Compound	Space group	Case	Method	Result
wurtzite BeO	P63mc	-0.8% uniaxial strain along [0001]	PBEsol+D3(BJ)	energy relative to the unstrained cell 0.682 meV/atom; uniaxial stress, positive in tension -3.795 GPa
hexagonal PtSi	P63/mmc	under 12 GPa pressure	r2SCAN	density of states within about 0.2 eV of the Fermi level 0.298 states/eV per atom; mean Fermi velocity 10.12 10⁵ m/s; enthalpy relative to the Pnma structure 152.7 meV/atom
Be3ZnO4	Amm2	+2.25% uniaxial strain along [010]	PBEsol	hole mass (harmonic mean over directions) 1.293 m_e
rhombohedral ordered Ge0.2Sn0.8	R-3m	+1.2% axial strain in the [010] direction	GFN1-xTB (tight binding)	energy relative to the unstrained cell 0.798 meV/atom; uniaxial stress, positive in tension 0.572 GPa
trigonal SrMnZnF6	P-31c	-	r2SCAN	largest spin moment on one atom 4.620 μB
CdZnS2	P3m1	+3% uniaxial strain along [11-20], other dimensions held	PBE	calculated smallest direct gap 1.205 eV
tetragonal B4Sb2AsP	P-42m	-	LDA	mean electron mass 0.32 m_e
rhombohedral ordered GaTe0.5Se0.5	R3m	-	PET-OMat-S+D3(BJ) (machine-learned potential)	lowest optical phonon at the zone centre (negative if imaginary) 46.43 cm⁻¹
rhombohedral BAlAsSb	R3m	-	PET-OMat-S (machine-learned potential)	volume 21.2 Å³/atom
CsCu2Br3	Cmcm	-	PBE+D3(BJ)	mean electron mass 0.32 m_e
tetragonal LaBiAl2O6	I-42m	-	PBEsol	volume 10.7 Å³/atom
GaSc2In2N5	R3m	-	mBJ	calculated band gap 2.63 eV